Simulation summary

monoclinic NaH2Cl3 (P21/m) / r2SCAN+rVV10 / hole density-of-states effective mass 3.9 m_0 / Nv at 300 K 1.9e+20 per cm³ / energy spacing of the two uppermost valence bands 0.13 eV
triclinic AgBi2F12 (P-1) / r2SCAN+rVV10 / hole density-of-states effective mass 11 m_0 / Nv at 300 K 8.7e+20 per cm³ / E(VB) − E(VB−1) in the spin channel of the valence-band maximum 0.19 eV
monoclinic Sn2OF2 (C2/m) / r2SCAN+rVV10 / hole density-of-states effective mass 2.4 m_0 / Nv at 300 K 9.4e+19 per cm³ / energy spacing of the two uppermost valence bands 0.33 eV
monoclinic Na2IrH7 (C2/c) / r2SCAN+rVV10 / hole density-of-states effective mass 2.0 m_0 / Nv at 300 K 7.1e+19 per cm³ / energy spacing of the two uppermost valence bands 0.11 eV
EuMnI4 (P2/m) / r2SCAN+U+rVV10 / hole density-of-states effective mass 11 m_0 / Nv at 300 K 9e+20 per cm³ / E(VB) − E(VB−1) in the spin channel of the valence-band maximum 0.00 eV
Cr3H9S2O15 (P1) / r2SCAN+U+rVV10 / hole density-of-states effective mass 18 m_0 / Nv at 300 K 2e+21 per cm³ / E(VB) − E(VB−1) in the spin channel of the valence-band maximum 0.01 eV
C7H6ClN5Zn (P21/c) / r2SCAN+rVV10 / hole density-of-states effective mass 16 m_0 / Nv at 300 K 1.6e+21 per cm³ / energy spacing of the two uppermost valence bands 0.00 eV
monoclinic YAgBr4 (C2/m) / r2SCAN+rVV10 / hole density-of-states effective mass 1.6 m_0 / Nv at 300 K 5.1e+19 per cm³ / energy spacing of the two uppermost valence bands 0.54 eV
monoclinic InTeF (P21/m) / r2SCAN+rVV10 / hole density-of-states effective mass 0.93 m_0 / Nv at 300 K 2.2e+19 per cm³ / energy spacing of the two uppermost valence bands 0.75 eV
monoclinic potassium amide (KNH2) (P21/m) / r2SCAN+rVV10 / hole density-of-states effective mass 4.6 m_0 / Nv at 300 K 2.5e+20 per cm³ / energy spacing of the two uppermost valence bands 0.24 eV
monoclinic niobium oxydichloride (NbOCl2) (C2/m) / r2SCAN+rVV10 / hole density-of-states effective mass 26 m_0 / Nv at 300 K 3.3e+21 per cm³ / energy spacing of the two uppermost valence bands 1.71 eV
monoclinic Tl2MnI2Br2 (C2/m) / r2SCAN+U+rVV10 / hole density-of-states effective mass 1.2 m_0 / Nv at 300 K 3.2e+19 per cm³ / E(VB) − E(VB−1) in the spin channel of the valence-band maximum 0.21 eV